Formula, Space group, Case, Theory, (110) out-of-plane strain [%]
tetragonal lead titanium oxide, P4mm, biaxially strained by -2.4% in the (110) plane, GGA-PBE, 1.097